HSE06 on r²SCAN+rVV10 geometries gives an α-In2Se3-type monolayer of AlGaSe3 (Se-Al-Se-Ga-Se from the bottom) (relaxed from a polar start, fourfold metal below and sixfold above) (remark: not checked against measurements; another form is lower than the polar one) a vacuum-aligned VBM (top-side vacuum, at fractional distance 0.28 from Γ to M) of -6.630 eV and an energy of the conduction band bottom at M with the top-side vacuum level set to zero of -4.765 eV.

ωB97M-V//r²SCAN+rVV10 predicts that Hf(NMe2)4 adsorbed on GaN(10-10), with one F on each top Ga and one H on each top N (molecular adsorbate, areal density 1.01 nm⁻²) (remark: not checked against measurements; at best metastable, as a reacted form is lower in r2SCAN+rVV10) has an electronic adsorption energy ΔE_ads, exothermic negative of -1.89 eV.

r2SCAN predicts that a Sn dopant on an In site (SnIn) in Al3InP4 in P-43m (ordered phase of the alloy) (remark: this charge state isn't settled) has a Sn–P nearest-neighbour bond length for charge 0 of 2.58 Å and a distance of the Sn atom from the lattice site, charge 0 of 0.01 Å.

RPBE//rev-vdW-DF2 predicts that the reaction Ir(CH2CHCHCH2)(Cp)* → Ir(CH2CHCCH2)(Cp)* + H* on Ir(111) precovered with 5.6 CO per nm² (supercell area of 1.61 nm²) (remark: the barrier may be too low, as DFT didn't follow the whole path; the saddle is mainly another motion than the bond's breaking; the reactant is unbound in this method, so this means little) has an ETS − EIS, with the adsorbed reactant as initial state of 0.62 eV.